Calculated properties

compound & case & theory & remark & initial-state O 1s binding-energy shift (relative to its element's mean in the defect-free film) [eV] & initial-state O 1s binding-energy shift (relative to the same atom without the defect) [eV] \\
\hline
a-InGaZnO (In:Ga:Zn = 2:3:1) & O atom (bonded to 2 Ga and 1 Zn; 3.91 Å from the defect) at an O vacancy (charge 0; the missing O was bonded to 2 In, 1 Ga and 1 Zn; nearest metals Zn at 1.6 Å, Ga at 1.7 Å, In at 2.4 Å, In at 2.6 Å and In at 3.5 Å) & r²SCAN & not checked against measurements; a learned potential made the glass; with the core hole its sign may differ & -0.13 & 0.08 \\